Calculated properties

With HSE06 ΔSCF on r2SCAN+rVV10 geometries, we obtain for an F atom (in F5Mo; bonded to Mo, and to In of the surface; F-Mo 2.07 Å, F-surface In 2.17 Å) of reacted MoF6 (split into F5MoO (with O from the slab, on In) and F (on In)) on bare bixbyite In2O3(111) (coverage 0.56 per nm²) (remark: its lab check passed, but had no case like this; other products may be lower) an EB(F 1s) (adsorbate-free surface E_vac = 0, calibrated to one experimental line) of 690.15 eV.
With r2SCAN ΔSCF on r2SCAN+rVV10 geometries, we obtain for a Zn atom (in C2H5Zn; bonded to C, and to Ge of the surface) of the adsorbed product of the step Ge-H* + ZnEt2 → Ge-ZnEt* + C2H6 on H/Ge(100)-(2×1) (1 ML, one H per dimer atom) (0.78 nm⁻² coverage) (remark: its lab check passed, but had no case like this; its calibration, in a metal, may not carry over; the product may have lower forms) an EB(Zn 2p3/2) (adsorbate-free surface E_vac = 0, calibrated to one experimental line) of 1027.06 eV.
With ωB97M-V//r2SCAN+rVV10, we obtain for SiH3(NMe2) adsorbed on fluorinated monoclinic ZrO2(001), with 7.5 bridging F per nm² (coverage 0.93 per nm², intact) (remark: not checked against measurements) an E_slab+ads − E_slab − E_ads,free of -1.34 eV.
Calculations on a 3-atom Co cluster on bare CoSi2(111), ending in a Si-Co-Si trilayer (lowest-energy geometry found, no chemical reaction with the support) with RPBE (remark: the same calculation in r2SCAN+rVV10 missed its lab check; the flat form isn't level) yield an energy per atom to break the cluster up completely into isolated adatoms on the surface of -0.49 eV, a reaction energy for cluster(N) → cluster(N−1) + isolated adatom, all adsorbed of 0.06 eV, a formation energy per atom relative to the bulk metal of -0.03 eV and a binding energy per atom relative to free atoms (positive = bound) of 4.38 eV.
Calculations on the transition state of the gas-phase protolysis MoCp2Cl2 + N2H4 → Mo(NH2NH)Cp2Cl + HCl (singlet path, step 2 of 2) with ωB97X-D3(BJ) yield a separation of the hydrogen and chlorine atoms between which the reaction forms a bond of 1.30 Å and a Mayer bond order for the hydrogen–chlorine bond established in the course of the reaction of 0.91.
Calculations on an isolated In atom on a single MoSe2 layer with rev-vdW-DF2 (remark: the same calculation in r2SCAN+rVV10 missed its lab check on barriers; the program warned about an electronic state) yield a hopping barrier along the easiest diffusion direction of 0.086 eV.
With HISS, we obtain for an O vacancy with Mg in place of Hf beside it near the interface of monoclinic HfO2(001) on amorphous SiO2 (z = 0.7 Å into m-HfO2, with z = 0 at interface 1) (remark: one site in one model; one charge is only metastable; the same calculation in HSE06 missed its lab check) a -1/-2 transition energy with respect to the valence-band top of monoclinic HfO2 of 6.80 eV.
Calculations on an O atom (bonded to 3 In and 1 Ga at 1.87 to 2.44 Å) in amorphous In-Ga-Zn oxide (In:Ga:Zn = 10:1:1) (defect-free, quenched sample 7) with r2SCAN with semicore states (remark: such values missed their lab check; a learned potential made the glass) yield a C_Q(¹⁷O) of 3.41 MHz.
With r2SCAN meta-GGA, we obtain for an O_As center in InAl3As4 (indium aluminum arsenide) (P-43m) (ordered phase of the alloy) a shortest O–Al separation, defect charge +1 of 1.84 Å, a magnitude of the O displacement from its lattice site for defect charge +1 of 0.64 Å, a shortest O–Al separation, defect charge -1 of 1.76 Å and a magnitude of the O displacement from its lattice site for defect charge -1 of 1.06 Å.
With HSE06 hybrid DFT, we obtain for V_Zr-V_O in HfZrO4 (hafnium zirconium oxide) (Pc) (O site, 2 Hf + 1 Zr neighbours at a mean 2.11 Å, net moment 1 μB at charge +1 and 0 μB at charge 0, metastable form at charge 0) (remark: such values missed their lab check) a reorganization energy in charge state +1, from the optimized geometry of charge state 0 of 1.51 eV, a mean number of phonons emitted (Huang–Rhys factor) on relaxing in charge state +1 from the charge 0 geometry of 38, an effective phonon energy ħΩ in charge state +1, along the +1/0 configuration coordinate of 36 meV, a reorganization energy in charge state 0, from the optimized geometry of charge state +1 of 1.62 eV, a mean number of phonons emitted (Huang–Rhys factor) on relaxing in charge state 0 from the charge +1 geometry of 38 and an effective phonon energy ħΩ in charge state 0, along the +1/0 configuration coordinate of 39 meV.
With DD-r2SCAN, we obtain for S on O's site next to interstitial F in monoclinic HfO2 (P21/c) (in its lowest form at each charge) (remark: not checked against measurements) a charge-state +1 relaxation volume, Fermi level pinned to the valence band edge of 16.1 Å3, a trace of the relaxation volume tensor for q = +1, EF at the CBM of 17.4 Å3, a rate of change of the formation energy with equibiaxial tensile strain in (001), charge +1, Fermi level at the top of the valence band of -111 meV/% and a dE_f/dε (uniaxial stress ∥ [100], tensile ε > 0, q = +1, EF = E_VBM) of -84 meV/%.
With r2SCAN ΔSCF, we obtain for a Si atom (bonded to 4 O at 1.59 to 1.66 Å; 5.0 Å into the amorphous SiO2 from the electrode's outer plane) in a stack of amorphous SiO2 between Pt(111) electrodes (remark: atoms' shifts narrowly missed their lab check; one small model of the interface; the stack has a lower, rebuilt form; the shift's zero is unsure by a few tenths of an eV; the frozen core made Si's shifts 12% too large in test molecules) a Si 2p CLS vs. mean BE in a-SiO2 at 3–5.5 Å from the metal of 0.19 eV.
With r2SCAN on r2SCAN+rVV10 geometries, we obtain for an N atom (bonded to 2 C and Hf; one of 2 alike) of intact adsorbed HfCp(NMe2)3 on ZnO(0001) (wurtzite, hydroxylated, 5.6 bridging OH/nm²) (0.92 nm⁻² coverage) (remark: the slab has an unscreened polarization field; partly dissociated, with a bond stretched by over 18%; a bond of the surface opens) a Bader atomic charge q(N) in the electronic ground state of -1.28 e, a Bader charge of N with the core hole (hole charge included) of -1.20 e and a ΔN_Bader of the adsorbate (core-hole state minus ground state, overestimates charge transfer) of 0.18.
Calculations on the band of the Si-N stretch of NH2 bonded to Hf and Si (one mode per cell) at the reacting site after the step N-Hf(NH2)(NMe2)2* + NH3 → N-Hf(NH2)2(NMe2)* + HNMe2 (earlier: Hf(NMe2)4 binds at N-H and loses NMe2 as HNMe2, then NH3 replaces the grafted group's NMe2 with NH2, releasing HNMe2) on β-Si3N4(0001) with 6.0 NH2 and 6.0 NH per nm² (1.5 nm² cell) with DFT (PBEsol) (remark: not checked against measurements; another conformer than in r2SCAN+rVV10; the product may have lower forms; rough, from few k-points) yield an IIR per cell (in-plane, x + y) of 0.7 km/mol.
Calculations on grain boundary diffusion of Si along the Σ3(112)[1-10] symmetric tilt boundary of fcc Ir with r2SCAN meta-GGA (remark: this method missed its lab check) yield a total activation energy for diffusion along [1-10] of 2.36 eV and a total activation energy for diffusion along [11-1] of 2.82 eV.
Calculations on fluorinated anatase TiO2(101), with 5.2 terminal F and 5.2 bridging F per nm² (surface unit cell of 1.16 nm²) with r2SCAN+rVV10 yield an energy of the highest occupied electronic state in the slab's upper half, with the vacuum level at zero of -9.61 eV and a lowest unoccupied eigenvalue of the upper half of the slab, aligned to the vacuum level of -6.77 eV.
With RPBE//rev-vdW-DF2, we obtain for NH3 adsorbed on Mo(321) with a precoverage of 3.0 (CH3)3CN nm⁻² (1.67 nm² surface supercell) (remark: the same calculation in rev-vdW-DF2 missed its lab check on clean surfaces; the layer rearranges into a lower form than its reference; the search may have missed a lower arrangement of the layer) a chemisorption or physisorption energy (negative if bound) of -0.30 eV.
Calculations on Re on W's site in amorphous WSi2 (mean over sites) with RPBE on r2SCAN geometries (remark: not checked against measurements; a learned potential made the glass; sites were chosen for an easy hop of the host's atom) yield a binding energy to a neighboring W vacancy (positive = attractive) of 0.17 eV, a vacancy exchange barrier with a neighboring W vacancy of 2.28 eV and a vacancy-mechanism activation energy referenced to W self-diffusion, ΔEm − Eb with Eb positive for attraction of -0.13 eV.
Calculations on the gas-phase dissociative electron attachment e⁻ + AsMe2(OtBu) → AsMe2 + OtBu⁻ with B2GP-PLYP-D3(BJ)//ωB97X-D3(BJ) (remark: not checked against measurements) yield a thermochemical reaction threshold ΔE(0 K) of 1.35 eV.
With HSE06 hybrid DFT, we obtain for Hf on Al's site next to interstitial H in θ-Al2O3 (C2/m) (charge +1, spin 1/2, on the Al site with 6 O at a mean 1.93 Å, about Cs symmetry, nucleus: O with 2 Al at 1.77 to 1.82 Å and 1 Hf at 2.02 Å, 2.4 Å from the atom with the most spin, mean of 2 alike) (remark: this charge is never the stable one) a p-orbital spin population in the atom's PAW sphere of 0.041 electrons.
With binary-encounter-Bethe (BEB) theory on G0W0 levels//ωB97X-D3(BJ), we obtain for gaseous ZnMe(CH2SiMe3) (name: methyl(trimethylsilylmethyl)zinc) (remark: this method missed its lab check) a peak electron-impact total ionization cross section (TICS) of 22.5 Å².
Calculations on the gas-phase exchange reaction Hf(N(CH3)2)4 + SiH2I2 → Hf(N(CH3)2)3I + SiH2IN(CH3)2 with r2SCAN-D4//ωB97X-D3(BJ) (remark: not checked against measurements) yield a reaction enthalpy ΔHr (298 K) of -106.3 kJ/mol.
With RPBE//r2SCAN+rVV10, we obtain for the etch step CCl4(g) → CCl3 (on 1 Sr) + Cl (on 2 Sr), where the CCl3 is held only through its Cl, with no bond from its C to the surface (CCl4 breaking its C-Cl bond) on clean SrO-terminated (001) surface of tetragonal SrTiO3 (surface unit cell of 1.21 nm²) (remark: not checked against measurements) an adsorption energy before reaction (negative if bound) of 0.03 eV and an energy of reaction ΔEr for the same dissociation to the most energetically favorable product found (referenced to separated reactants, bonding not necessarily as written) of 0.63 eV.
Calculations on vacancy-mediated Si diffusion in Au (Fm-3m) (substitutional on the Au site, paired with V_Au) with optB86b-vdW on r2SCAN geometries (remark: not checked against measurements; too small to resolve in some methods) yield an activation energy for migration in three dimensions of 0.00 eV.